When tetragonal Al2As2GaP (I-4m2) is calculated with PET-OMAD-S (machine-learned potential) (remark: without LO-TO splitting), the top zone-centre optical mode is 410 cm^-1.
We ran GGA-PBE on tetragonal Al5As4P (I-4) (ε_biax = -1.5% in the (001) plane) (remark: without LO-TO splitting) and found that its top zone-centre optical mode is 407 cm^-1.
When SnCdZn4O6 (Cm) is calculated with SevenNet-l3i5 (machine-learned potential) (remark: without LO-TO splitting), the top zone-centre optical mode is 493 cm^-1.
We ran GGA-PBE on tetragonal HfN2Si (P4/mmm) (remark: without LO-TO splitting) and found that its top zone-centre optical mode is 506 cm^-1.